DFT results

1. a C dangling bond (backed by three Si) with added F near the interface of SiO2 on 4H-SiC(11-20), 0.9 Å into the 4H-SiC from interface 2: HSE06 (remark: one site in one model; the site was built around H, so may be tight; a lower structure may be missing; not checked against measurements) passivation reaction energy (negative if exothermic) exchanging atoms with F2 molecules (Fermi level at mid-gap of 4H-SiC) -2.26 eV, passivation reaction energy (negative if exothermic) from HF, releasing 1/2 H2 (Fermi level at mid-gap of 4H-SiC) 0.64 eV
2. an O vacancy with added F near the interface of amorphous HfO2 on monolayer WS2, 1.1 Å into the amorphous HfO2 from interface 1: r2SCAN+rVV10 (remark: one site in one model; the defect moves or rebonds away from this site; a lower structure may be missing; not checked against measurements) passivation reaction energy (negative if exothermic) exchanging atoms with F2 molecules (Fermi level at mid-gap of monolayer WS2) -4.21 eV, passivation reaction energy (negative if exothermic) from HF, releasing 1/2 H2 (Fermi level at mid-gap of monolayer WS2) -1.39 eV